[SCAN] MnFe2 in Fmmm, no. 69 (remark: doubtful: it includes the strain energy of another functional's geometry): formation energy = 0.14 eV/atom
[MACE-MPA-0 (machine-learned potential)] NbMoAs4 in P2/c, no. 13, (2,2) superlattice: formation energy = -0.39 eV/atom
[DFT (LDA)] Zr4Ni in I4/m, no. 87 (remark: doubtful: it includes the strain energy of another functional's geometry): formation energy = -0.08 eV/atom
[SCAN] ScSe in P63/mmc, no. 194 (remark: doubtful: it includes the strain energy of another functional's geometry): formation energy = -1.80 eV/atom
[DFT (r2SCAN)] ordered Sn0.5Ge0.5S in Pmc21, no. 26, (1,1) superlattice (remark: doubtful: it includes the strain energy of another functional's geometry): formation energy = -0.38 eV/atom
[DFT (r2SCAN)] InSnCu2 in P-6m2, no. 187, (3,3) superlattice: formation energy = 0.01 eV/atom
[PET-MAD-S 1.6 (machine-learned potential)] HfPb2 in Cmcm, no. 63 (remark: doubtful: it relaxed to a cell whose proportions differ from the given one's by over 8%): formation energy = 0.07 eV/atom
[PET-OMat-S (machine-learned potential)] Co2Ni3Pt3Al4 in Pm, no. 6, (1,1) superlattice: formation energy = -0.47 eV/atom
[PET-MAD-S 1.6 (machine-learned potential)] C11b MoGe2: formation energy = -0.09 eV/atom
[DFT-PBEsol] Cu2AlGaO4 in P2/m, no. 10, (1,1) superlattice: formation energy = -1.74 eV/atom
[OFR2] Ca4Cu3Ag3Ga2 in R-3m, 1 + 1 superlattice (remark: doubtful: it includes the strain energy of another functional's geometry): formation energy = -0.24 eV/atom
[GAM] NaLiPbGeBr6 in R3: formation energy = -1.14 eV/atom
[DFT (r2SCAN)] AgGa3As2Se2 in P-4m2: formation energy = -0.48 eV/atom
[DFT (r2SCAN)] YZnAsO in P4/nmm, no. 129: formation energy = -2.07 eV/atom
[OFR2] Zr4In2AlGa in Cmmm, no. 65, (1,1) superlattice: formation energy = -0.43 eV/atom
[DFT (LDA)] Mo3Cd in Pm-3n (remark: doubtful: it includes the strain energy of another functional's geometry): formation energy = 0.32 eV/atom